## V_O near the a-Al2O3/a-SiO2 interface, 4.7 Å into the amorphous SiO2 from interface 1, at a site bonded to 2 Si
TASK results
remark: one site in one model; a metastable level in HSE06; a lower state of another sort isn't counted; the same calculation in HSE06 missed its lab check
trap energy ET − EV for the +2/+1 transition, with respect to the a-Al2O3 valence band: 2.67 eV
trap energy ET − EV for the +1/0 transition, with respect to the a-Al2O3 valence band: 0.17 eV